Pd2AuIn3 (P-3m1); rev-vdW-DF2 (remark: without LO-TO splitting); maximum zone-center phonon frequency (no LO-TO splitting) 142 cm⁻¹
orthorhombic InCd2LiSe2S2 (Fmm2, orthorhombic); r²SCAN (remark: without LO-TO splitting); maximum zone-center phonon frequency (no LO-TO splitting) 336 cm⁻¹
orthorhombic GeZr3C3Sn (Amm2, orthorhombic); r²SCAN (remark: without LO-TO splitting); maximum zone-center phonon frequency (no LO-TO splitting) 573 cm⁻¹
shirokshinite (Mg2NaKSi4O10F2); GGA-PBEsol (remark: without LO-TO splitting); maximum zone-center phonon frequency (no LO-TO splitting) 1119 cm⁻¹